Calculated properties

Y$_{2}$CSe in R-3m, no. 166 by PET-OMat-S (machine-learned potential) => volume 20.2 Å³/atom
TaNi4Al5 in P4/mmm by r2SCAN => volume 12.7 Å³/atom
Cd$_{2}$HgSSe$_{2}$ in I-4m2, no. 119 by HSE06 => volume 28.0 Å³/atom
Ta$_{3}$MoSi$_{2}$ in Fmm2, no. 42 by r2SCAN => volume 15.6 Å³/atom